Calculated properties

Task: estimate the r2SCAN+rVV10 with HSE06 band edges result for c-BN (100) with a NbB (010) overlayer (remark: this method failed a lab check: a barrier's change between two metals on one substrate).
Answer: electron barrier 2.56 eV and hole barrier 3.23 eV

Q: What does r2SCAN+rVV10 with HSE06 band edges give for a KZnF3 (100)/perovskite CaSnO3 (010) stack?
A: The valence offset (film less substrate) is -1.44 eV and the conduction offset (film less substrate) is 0.728 eV.

Task: estimate the HSE06 result for tetragonal Na3CuTa4O12 (sodium copper tantalum oxide) (P-4m2).
Answer: calculated band gap 1.57 eV

Q: What does r2SCAN+rVV10 give for a MgF2 (110)/ZrSiO4 (100) stack?
A: The work of separation is 0.715 J/m², the shortest distance across is 2.12 Å and the interface dipole is 0.782 eV.

Q: What does r2SCAN with HSE06 band edges give for ZrGe2 on top of InGaAs2 (001) (remark: this method failed a lab check: a barrier's change between two contacts on one III–V crystal; this method failed a lab check: a barrier's change between two nitrides or other such compounds on Si or Ge)?
A: The electron barrier is -0.114 eV and the hole barrier is 0.632 eV.

Task: estimate the r²SCAN result for Er on top of Cd2SeTe (001).
Answer: interface energy -2.79 J/m²

Task: estimate the r2SCAN+rVV10 with HSE06 band edges result for Mg2Ge (111) with a Lu (0001) overlayer (remark: this method failed a lab check: a barrier's change between two metals on one substrate).
Answer: electron barrier -0.0955 eV and hole barrier 0.517 eV

Task: estimate the r2SCAN+rVV10 result for C2/c Nb2O5(100) on C2/c SnNb2O6(100).
Answer: work of separation 0.495 J/m², shortest distance across 2.55 Å and interface dipole 0.481 eV

Q: What does r2SCAN+rVV10 with HSE06 band edges give for KBr (100) with a LaPt2 (111) overlayer (remark: this method failed a lab check: a barrier's change between two metals on one substrate)?
A: The electron barrier is 0.984 eV and the hole barrier is 4.53 eV.

Task: estimate the r2SCAN+rVV10 result for a LiH (100)/tetragonal PbTiO3 (100) stack.
Answer: work of separation 1.47 J/m², shortest distance across 1.96 Å and interface dipole -0.230 eV

Q: What does r²SCAN give for tetragonal Cd3GeO5 (P4/nmm)?
A: The bulk modulus is 130 GPa.

Task: estimate the an estimate of the branch point (r2SCAN+rVV10) result for orthorhombic In2ClF (Pmc21).
Answer: height of the branch point above the valence-band top -0.17 eV

Q: What does r2SCAN+rVV10 give for a hexagonal ZnS (10-10) [4H polytype]/Bi2O2S (011) stack, fit 2?
A: The work of separation is 0.685 J/m², the shortest distance across is 2.02 Å and the interface dipole is 1.87 eV.

Task: estimate the r2SCAN+rVV10 result for a La3TaO7 (110)/CaF2 (111) stack.
Answer: work of separation 0.852 J/m², shortest distance across 2.24 Å and interface dipole -1.15 eV

Q: What does r2SCAN+rVV10 give for a LaSe (100)/RuAl (100) stack?
A: The work of separation is 3.08 J/m², the shortest distance across is 2.68 Å and the contact potential is -2.16 eV.

Task: estimate the r2SCAN+rVV10 result for a LiI (110)/ScNiBi (110) stack, fit 2.
Answer: work of separation 1.10 J/m², shortest distance across 2.67 Å and interface dipole -0.892 eV

Task: estimate the r2SCAN+rVV10 with HSE06 band edges result for P63/mmc MoS2(0001) on P63mc AlN(11-20), fit 3.
Answer: valence offset (film less substrate) 0.841 eV and conduction offset (film less substrate) -3.36 eV

Q: What does r2SCAN+rVV10 with HSE06 band edges give for graphite/monolayer antimonene (remark: this method failed a lab check: a barrier's change between two contacts, against spectra)?
A: The electron barrier is 1.20 eV and the hole barrier is 0.272 eV.

Task: estimate the r2SCAN+rVV10 with HSE06 band edges result for a CaS (100)/RbLuS2 (0001) stack.
Answer: valence offset (film less substrate) -3.03 eV and conduction offset (film less substrate) -2.86 eV

Task: estimate the r²SCAN result for hexagonal W-Mn-Fe compound W4Mn3Fe5 (P-6m2).
Answer: energy of formation 0.14 eV per atom

Q: What does r2SCAN+rVV10 with HSE06 band edges give for Pnma Mg2SiO4(010) on Pmc21 ScAlN2(010) [wurtzite (10-10)], fit 2?
A: The valence offset (film less substrate) is -3.10 eV and the conduction offset (film less substrate) is -0.525 eV.

Task: estimate the r2SCAN+rVV10 with HSE06 band edges result for a MgCl2 (0001)/AuI (001) stack.
Answer: valence offset (film less substrate) -3.78 eV and conduction offset (film less substrate) 1.12 eV

Task: estimate the r2SCAN+rVV10 result for a NaMgF3 (010)/AlGa3N4 (010) [wurtzite (11-20)] stack.
Answer: work of separation 1.67 J/m², shortest distance across 1.85 Å and interface dipole -1.10 eV

Q: What does HSE06 + spin-orbit coupling give for the interface of Ge with Si1−xGex (x = 0.15625), coherently strained to (001)-oriented Si0.5Ge0.5?
A: The electron barrier from the first layer into the second is -0.546 eV, the hole barrier from the first layer into the second is 0.714 eV, the calculated first layer's gap is 0.681 eV and the calculated second layer's gap is 0.849 eV.

Q: What does r2SCAN+rVV10 with HSE06 band edges give for a MgO (100)/NaScO2 (10-14) stack?
A: The valence offset (film less substrate) is -0.0308 eV and the conduction offset (film less substrate) is 0.875 eV.

In the lab, Al on GaP shows a Schottky barrier for electrons of 1.05 eV (300 K, n-type) and a Schottky barrier for holes of 1.17 eV (interface Fermi level above valence band maximum).
Q: What does r2SCAN+rVV10 with HSE06 band edges give for GaP (111)B with an Al (111) overlayer, fit 2 (remark: this method failed a lab check: a barrier's change between two metals on one substrate)?
A: The electron barrier is 1.52 eV and the hole barrier is 0.697 eV.

Q: What does r²SCAN give for Zr6Sn2O (Fm-3m) (remark: the magnetic order is undecided)?
A: The net moment is 0.10 μB per atom.

Q: What does r2SCAN+rVV10 with HSE06 band edges give for HfSiO4 (100) with a RuO2 (110) overlayer (remark: this method failed a lab check: a barrier's change between two metals on one substrate)?
A: The electron barrier is 4.22 eV and the hole barrier is 3.07 eV.

Q: What does r2SCAN+rVV10 with HSE06 band edges give for Fm-3m Au(111) on Fm-3m K2PtCl6(111) (remark: this method failed a lab check: a barrier's change between two metals on one substrate)?
A: The electron barrier is 0.430 eV and the hole barrier is 2.50 eV.

Task: estimate the r2SCAN with HSE06 band edges result for Os on top of GaP (100) (remark: this method failed a lab check: a barrier's change between two contacts on one III–V crystal; this method failed a lab check: a barrier's change between two nitrides or other such compounds on Si or Ge).
Answer: electron barrier 0.994 eV and hole barrier 1.24 eV

Q: What does r2SCAN+rVV10 with HSE06 band edges give for a BaO2 (110)/CaCl2 (100) stack?
A: The valence offset (film less substrate) is 2.76 eV and the conduction offset (film less substrate) is -0.432 eV.

Q: What does a dielectric-dependent hybrid + spin-orbit coupling give for the interface of β-(AlxGa1−x)2O3 (x = 0.25) with β-AlGaO3, coherently strained to (010)-oriented β-Al0.5Ga1.5O3 (remark: this method failed a lab check: barrier for holes)?
A: The hole barrier from the first layer into the second is 0.0611 eV.